{"compound": "MgHfAg2", "space_group": "Fm-3m", "method": "DFT (PBEsol)", "remark": "without LO-TO splitting", "highest-frequency Γ mode without LO–TO splitting [1/cm]": 242}
{"compound": "AsAu2Ca2P", "space_group": "C2/m, No. 12", "method": "DFT (r2SCAN)", "Debye temperature from elastic constants [K]": 264.7}
{"compound": "HfS3Se3V2", "space_group": "P3m1, No. 156", "system": "at the lattice parameters of HfSn2S3Se3", "method": "rev-vdW-DF2", "electronic density of states near the Fermi level (within about 0.2 eV) [states/eV per atom]": 0.774, "degree of spin polarisation around EF [%]": 85.34, "largest local magnetic moment (spin contribution) [Bohr magnetons]": 1.373}
{"compound": "ordered AlAs0.25Sb0.75", "space_group": "P3m1, No. 156", "system": "under uniaxial strain of +3% in the [0001] direction, other dimensions fixed", "method": "DFT (PBEsol)", "strain energy [meV per atom]": 8.669, "applied uniaxial stress (σ > 0 for tension) [GPa]": 3.321}
{"compound": "Ca2O6SrTe", "space_group": "R-3, No. 148", "method": "DFT (PBEsol)", "electron band mass [m_0]": 0.50}
{"compound": "F4MgRbTl", "space_group": "I4mm, No. 107", "system": "ε_biax = +1.2% in the (001) plane", "method": "PET-OMat-S (machine-learned potential)", "strain energy [meV per atom]": 1.201, "mean biaxial stress (tension positive) [GPa]": 0.919}
{"compound": "CoNiZn2", "space_group": "I4/mmm", "method": "DFT-LDA", "electronic density of states near the Fermi level (within about 0.4 eV) [states/eV per atom]": 0.921}
{"compound": "Cd4SSe2Te", "space_group": "R3m, No. 160", "method": "DFT (r2SCAN)", "density ρ [g/cc]": 6.772, "mean nearest-neighbour distance [Å]": 2.835, "a-axis lattice constant [Å]": 4.039, "lattice constant c [Å]": 39.95, "average Cd-site bond length (first coordination sphere) [Å]": 2.848}
{"compound": "HfSe2SnTe2", "space_group": "C2/m, No. 12", "method": "optB88-vdW", "atomic volume [Å³ per atom]": 30}
{"compound": "ordered Zr0.5Ti0.5S2", "space_group": "Imma, No. 74", "method": "DFT (PBEsol)", "ΔHf [eV per atom]": -1.5}
{"compound": "Cl4NaOV", "space_group": "C2, No. 5", "system": "at the lattice parameters of NaTaOCl4", "method": "r2SCAN+D3(BJ)", "remark": "without LO-TO splitting", "highest-frequency Γ mode without LO–TO splitting [1/cm]": 936}
{"compound": "ZrSiO4", "space_group": "P63mc", "method": "hybrid DFT (HSE06)", "computed lowest direct band-gap energy E_dir [eV]": 6.408}
{"compound": "Cd2InN", "space_group": "P6_3/mmc, No. 194", "method": "DFT (PBEsol)", "ΔHf [eV per atom]": 0.4}
{"compound": "YTiSi", "space_group": "P4/nmm", "method": "hybrid DFT (HSE06)", "computed band gap Eg [eV]": 0.0}
{"compound": "AlGeSiZr2", "space_group": "Imm2, No. 44", "method": "PET-OMat-S (machine-learned potential)", "atomic volume [Å³ per atom]": 18}
{"compound": "AlF6Sb", "space_group": "R-3, No. 148", "method": "hybrid DFT (HSE06)", "remark": "doubtful", "harmonic mean of the directional hole effective masses [m_0]": 3.473}
{"compound": "Ca2SbI", "space_group": "R-3m", "method": "SCAN+rVV10", "computed lowest direct band-gap energy E_dir [eV]": 1.808}
{"compound": "CuNiTa", "space_group": "P-6m2, No. 187", "method": "DFT (PBEsol)", "bulk modulus B0 [GPa]": 217}
{"compound": "CsK2Nb2O8Y", "space_group": "P-3m1, No. 164", "method": "SevenNet-l3i5 (machine-learned potential)", "ΔHf [eV per atom]": -2.6}
{"compound": "AgPtW", "space_group": "P4/nmm, No. 129", "system": "ε_biax = -1.2% in the (001) plane", "method": "DFT (r2SCAN)", "ε⊥ (normal to the (001) plane) [%]": 1.177}
{"compound": "BrCl3CsOV", "space_group": "P1, No. 1", "method": "DFT (r2SCAN)", "ΔHf [eV per atom]": -1.8}
{"compound": "VRu3", "space_group": "P63/mmc", "method": "HSEsol", "computed band gap Eg [eV]": 0.0}
{"compound": "KNaAsH", "space_group": "P3m1", "system": "on the lattice of KNaPH", "method": "DFT (r2SCAN)", "low-frequency dielectric constant": 11}
{"compound": "Sc4Sb3Se", "space_group": "Pm-3m", "method": "r2SCAN+SOC", "atomic volume [Å³ per atom]": 24}